a short-circuited RuAl(110)/Hf0.5Zr0.5O2(001)/RuAl(110) capacitor with a ferroelectric Pca2_1 film (8 cation planes thick, ordered alloy, CsCl-type RuAl strained to fit the film, abrupt single-domain model, polarization counted from cubic fluorite, with 1/2 O added for each outermost cation at its top interface, polarized toward the top interface, at the interface that the polarization points toward) was studied in r2SCAN+rVV10 (remark: not checked against measurements; the film reconstructed here), where its N_contacts/A for Zr(film)–Ru(electrode) equals 7.6 per nm², its shortest contact distance between film Zr and electrode Ru atoms equals 2.74 Å, its ⟨d⟩ of Zr(film)–Ru(electrode) contacts equals 3.11 Å, its N_contacts/A for Hf(film)–Ru(electrode) equals 6.3 per nm², its shortest contact distance between film Hf and electrode Ru atoms equals 2.90 Å and its ⟨d⟩ of Hf(film)–Ru(electrode) contacts equals 3.21 Å.
Within r2SCAN+rVV10, a shorted capacitor of polar (Pca21) ZrO2 (111) between Ru(0001) electrodes (6 cation planes thick, hcp Ru strained to fit the film, abrupt single-domain model, polarization counted from cubic fluorite, with 1/2 H added for each outermost cation at its top interface, polarized toward the top interface, at the interface that the polarization points toward) (remark: not checked against measurements) is found to have a N_contacts/A for Zr(film)–Ru(electrode) of 28.4 per nm², a shortest contact distance between film Zr and electrode Ru atoms of 3.00 Å and a ⟨d⟩ of Zr(film)–Ru(electrode) contacts of 3.41 Å.